When the reaction Co(Me-amd)2* + H* → Co(Me-amd)* + HMe-amd* on Si-terminated CoSi2(111) precovered with 8.1 H per nm² (1.49 nm² cell, HMe-amd: N,N'-dimethylacetamidine, Me-amd: N,N'-dimethylacetamidinate) is calculated with optB88-vdW//rev-vdW-DF2 (remark: the same calculation in rev-vdW-DF2 missed its lab check on clean surfaces' barriers; it may split as it lands; the layer has a lower arrangement that the search missed), the Ea relative to separately adsorbed reactants is 1.54 eV.